Computed values

Formula	System	Method	As-In bond length of the newly formed bond in the product [Å]	H-As bond length of the newly formed bond in the product [Å]
bare InAs(110) surface	reaction AsH3(g) → AsH2* + H* (dissociative adsorption; AsH2 goes to the In atom and H to the As atom) at two bonded surface atoms (bare In and bare As), 1.57 nm² cell	r2SCAN+rVV10	2.62	1.51